PBEsol predicts that the band of the symmetric C-H stretch of CH3 bonded to C (one mode per cell) at the reacting site after the step O-H* + Si(nPr)(OMe)3 → O-Si(nPr)(OMe)2* + MeOH on amorphous SiO2 with 4.1 OH/nm² (lateral cell size 1.5 nm²) (remark: not checked against measurements; one small patch, and a learned potential made the glass; the product may have lower forms) has an infrared intensity per cell for polarization perpendicular to the surface of 12 km/mol.
PBEsol gives the band of the antisymmetric deformation of GeH3 bonded to Ge (4 modes per cell) at the reacting site after the step Ge2H6(g) → GeH3* + GeH3* (at the two atoms of one dimer (bare Ge and bare Ge)) on H/Si(001)-(2×1) (fully covered apart from the reacting sites) (lateral cell size 2.4 nm²) (remark: not checked against measurements; the product may have lower forms) an infrared intensity per cell for polarization perpendicular to the surface of 4.5 km/mol.
rev-vdW-DF2 predicts that the band of the antisymmetric deformation of CH3 bonded to N (4 modes per cell) at the reacting site after the step O-H* + SiMe2(NMe2)2 → O-SiMe2(NMe2)* + HNMe2 on hydroxylated monoclinic HfO2(-111), with 2.3 terminal OH and 2.3 bridging OH per nm² (1.3 nm² cell) (remark: not checked against measurements; the product may have lower forms) has an infrared intensity per cell for polarization perpendicular to the surface of 13 km/mol.
rev-vdW-DF2 gives the band of the O-H stretch of OH bonded to two Al (the higher in wavenumber of 2 such; 3 modes per cell) at the reacting site after the step O-H* + O-HfCl3* → (O)2HfCl2* + HCl (earlier: HfCl4 binds at O-H and loses Cl as HCl) on hydroxylated α-Al2O3(0001), with 15.3 bridging OH per nm² (1.4 nm² cell) (remark: not checked against measurements; the product may have lower forms) an infrared intensity per cell for polarization perpendicular to the surface of 37 km/mol.
PBEsol predicts that the band of the less bonded N-H stretch of hydrogen-bonded NH2 bonded to Si (one mode per cell) at the reacting site after the step N-H* + Hf(NMe2)4 → N-Hf(NMe2)3* + HNMe2 on β-Si3N4(0001) with 6.0 NH2 and 6.0 NH per nm² (1.5 nm² cell) (remark: not checked against measurements; the product may have lower forms; rough, from few k-points) has an infrared band strength per cell, summed over the two in-plane axes of 340 km/mol.